Calculated properties

Ba₂InO₆Ru (Fm3̄m) | r2SCAN+SOC | magnetic anisotropy constant K: 0.14 MJ/m³ | magnetocrystalline anisotropy (MCA): 0.12 meV per magnetic atom
CuO₆Pd₃ (P1) | r2SCAN+U | formation enthalpy: -0.6 eV/atom
Ag₃Au₂Sr₂ (C2/m) | DFT (r2SCAN) | density of states at the Fermi level with spin-orbit coupling: 0.32 per eV per atom
KO₆Se₂Tl₃ (C2/m) | DFT (r2SCAN) | Se 4p orbital occupancy per atom: 2.2 | barycentre of the filled part of the Se 4p band referenced to the valence band edge E_v: -4.96 eV | O 2p orbital occupancy per atom: 4.9 | barycentre of the filled part of the O 2p band referenced to the valence band edge E_v: -2.69 eV
Ac₂RaS₅Zn (I4/mcm) | r2SCAN+rVV10 | volume per atom: 26 Å^3/atom
La2Al3Ge (Pmm2) | DFT (r2SCAN) | nearest-neighbour bond length d(Al–Ge): 2.50 Å | minimum Al–Al interatomic distance: 2.52 Å | nearest-neighbour bond length d(La–Al): 3.34 Å | nearest-neighbour bond length d(La–Ge): 3.35 Å
As₄La₂Ni₃Zn (P4̄m2) | DFT (r2SCAN) | V_zz(La): -1.91 ×10²¹ V/m² | (V_xx − V_yy)/V_zz at the La site: 0.12 | size of the La NMR quadrupolar coupling C_Q: 9.52 MHz | highest-frequency La NQR line: 2.04 MHz | V_zz(Zn): -0.78 ×10²¹ V/m² | (V_xx − V_yy)/V_zz at the Zn site: 0.00
C₂GaTi₃ (P6₃/mmc) | DFT (r2SCAN) | absorptive part of the interband relative permittivity at 3 eV: 15 | absorptive part of the interband relative permittivity at 5 eV: 13
Ca2Cu2Sn (Immm) | DFT (r2SCAN) | resistivity × MFP, worst axis: 30.7 ×10⁻¹⁶ Ω m²
CuSbF₆ (cuprous hexafluoroantimonate) (R3̄) | DFT (r2SCAN) | nearest-neighbour bond length d(Sb–F): 1.94 Å | nearest-neighbour bond length d(Cu–F): 2.11 Å
BaGd₂O₇Sc₂ (P4₂/mnm) | r2SCAN shifted to the HSE06 gap | direct absorption onset at α = 1 μm⁻¹: 5.55 eV | calculated blueshift of the absorption onset from the bandgap: 0.30 eV | direct absorption onset at α = 10 μm⁻¹: 6.04 eV | α at 589 nm (direct transitions only): 0.00 per μm | η_max of an ideal 0.5 μm thick solar cell (direct transitions only): 0.0 %
As₂AuFr₂Pd₂ (C2/m) | r2SCAN+rVV10 | nearest-neighbour bond length d(Pd–As): 2.44 Å | nearest-neighbour bond length d(Au–As): 2.47 Å | nearest-neighbour bond length d(Fr–Au): 3.49 Å
Cs₂Pa₂Se₅ (Cmce) | r2SCAN+rVV10 | magnitude of the Pa spin magnetic moment with spin-orbit coupling: 0.77 Bohr magnetons
CsHg(NO3)Cl2 (P63/mmc) | DFT (r2SCAN) | Cl 3p orbital occupancy per atom: 5.6 | barycentre of the filled part of the Cl 3p band referenced to the valence band edge E_v: -1.89 eV | O 2p orbital occupancy per atom: 4.5 | barycentre of the filled part of the O 2p band referenced to the valence band edge E_v: -2.89 eV
GeTi (Cmcm) | DFT (r2SCAN) | second-order elastic constant C44: 45.5 GPa | second-order elastic constant C55: 140 GPa | second-order elastic constant C66: 52.8 GPa
AgAl₂Y (R3̄m) | DFT (r2SCAN) | nearest-neighbour bond length d(Ag–Al): 2.70 Å | nearest-neighbour bond length d(Y–Al): 3.17 Å | nearest-neighbour bond length d(Y–Ag): 3.21 Å